Simulation summary

At the r2SCAN level, Ba3Ge4Si2 (C2/m) shows an average Ba Bader charge of 1.24 e, an average Ge Bader charge of -0.73 e and an average Si Bader charge of -0.41 e.
According to r2SCAN, MAB phase manganese aluminum boride has an average Mn Bader charge of 0.26 e, an average Al Bader charge of 1.51 e and an average B Bader charge of -1.01 e.